When an unsupported (100) nanosheet comprising 6 cationic layers of m-ZrO2 (P21/c) (O adatoms bound as peroxide, 1 per 28 Å² on each surface) is calculated with one-shot HSE06 on r2SCAN+rVV10 orbitals and geometries (remark: not checked against measurements; the k-mesh can miss a band edge), the IP (average of both sides) is 8.10 eV, the E_vac − E_CBM averaged over both faces is 3.23 eV and the calculated band-gap energy (counting any surface states) is 4.87 eV.

When an unsupported (010) nanosheet comprising 6 cationic layers of m-Hf0.5Zr0.5O2 (P21/c) (alternating Hf/Zr layers, 1 substitution(s) of 2 F for one O per 27 Å² cell on each side) is calculated with one-shot HSE06 on r2SCAN+rVV10 orbitals and geometries (remark: not checked against measurements; the k-mesh can miss a band edge), the ionisation potential referenced to the higher of the two faces' vacuum levels is 9.10 eV, the E_vac − E_VBM at the surface with the lower E_vac is 8.83 eV, the electron affinity of the surface with the higher vacuum level is 3.41 eV, the lower-vacuum-level-side electron affinity is 3.14 eV and the calculated band-gap energy (counting any surface states) is 5.69 eV.

When a freestanding polar orthorhombic (Pmn2_1) HfO2 (100) slab with 3 cation layers (indices defined for lattice constants 3.4, 5.1, 3.8 Å, nothing adsorbed) is calculated with HSE06 on r2SCAN+rVV10 geometries (remark: this method missed its lab check; it may have no barrier to the lower form; only metastable; the k-mesh can miss a band edge), the bulk-referenced ionization potential (average of the two surfaces) is 6.67 eV.

When an isolated AlN(100) slab of 12 cation planes built from the B1 (Fm-3m) phase (without adsorbed species) is calculated with one-shot HSE06 on r2SCAN+rVV10 orbitals and geometries (remark: not checked against measurements; the k-mesh can miss a band edge), the IP (average of both sides) is 5.45 eV, the E_vac − E_CBM averaged over both faces is 1.05 eV and the calculated band-gap energy (counting any surface states) is 4.40 eV.

When a free-standing TiO2(101) thin film (rutile, P42/mnm, 6 cation layers) (without adsorbed species) is calculated with one-shot HSE06 on r2SCAN+rVV10 orbitals and geometries (remark: this method missed its lab check; the k-mesh can miss a band edge), the bulk-referenced ionization potential (average of the two surfaces) is 7.58 eV.

We ran one-shot HSE06 on r2SCAN+rVV10 orbitals and geometries on a Pca2_1 ZrO2 (100) slab in vacuum (6 cation layers) (polar axis c, 1×2 cell, bare, doped with 1 Si for Zr per 51 Å² cell, dopants in the outermost cation layer) (remark: not checked against measurements; the k-mesh can miss a band edge) and found that its IE (dopant-side face) is 8.88 eV, its ionisation potential of the surface furthest from the dopants is 8.00 eV, its depth of the conduction band minimum below the vacuum level of the face near the dopants is 3.99 eV, its χ (surface far from the dopants) is 3.12 eV and its calculated band-gap energy (counting any surface states) is 4.88 eV.